Calculated properties

mercury(II) hexafluorosilicate (HgSiF6) [R-3]
functional: HSE06
calculated direct band gap: 5.531 eV